Cu2ScAlO4 (space group P-3m1), F substituting for O (next to 1 Cu), 1 in 16 by SevenNet-l3i5+D3(BJ) (machine-learned potential) -> substitutional energy 0.3 eV
InSbSTe2 (space group R3m, rhombohedral), substitutional Se on the Te site (next to 3 Sb), 1 in 14 by r2SCAN+D3(BJ) -> substitutional energy -0.2 eV
SnGaCo3S2 (space group R-3m, rhombohedral), substitutional Pb on the Ga site, 1 in 4 by DFT (PBEsol) -> substitutional energy 0.7 eV
In5AlAs6 (space group P3m1), Cd substituting for In (site 1 of 5), 1 in 15 by r2SCAN meta-GGA (remark: doubtful: it includes the strain energy of another functional's geometry) -> substitutional energy 1.0 eV
Ge3Si (space group P3m1), P substituting for Ge (site 5 of 6), 1 in 24 by SCAN (remark: doubtful: it includes the strain energy of another functional's geometry) -> substitutional energy 0.3 eV
MgZnO2 (space group P3m1), Ga substituting for Zn (site 1 of 2), 1 in 8 by DFT (PBEsol) -> substitutional energy 0.0 eV
SnGe7Si2 (space group Cm), P substituting for Ge (site 4 of 7), 1 in 21 by DFT (PBEsol) -> substitutional energy 0.5 eV
layered Li2MnO3 (space group C2/m), Pt substituting for Li (site 2 of 3), 1 in 12 by revPBE (remark: doubtful: it includes the strain energy of another functional's geometry) -> substitutional energy 6.0 eV